DFT results

MgHfN2 (space group R-3m)
functional: B3PW91
calculated band gap E$_{g}$: 2.66 eV

MgVO3 (space group Cmcm), -2% uniaxial strain along [001]
functional: r²SCAN+SOC
magnetization M: 0.20 μB/atom

W3MoN4 (space group P3m1)
functional: DFT-PBEsol
remark: without LO-TO splitting
maximum zone-center phonon frequency (no LO-TO splitting): 742 cm^-1

SnPt$_{2}$S$_{2}$Se$_{4}$ (space group C2)
functional: B1WC
calculated minimum direct band gap: 1.541 eV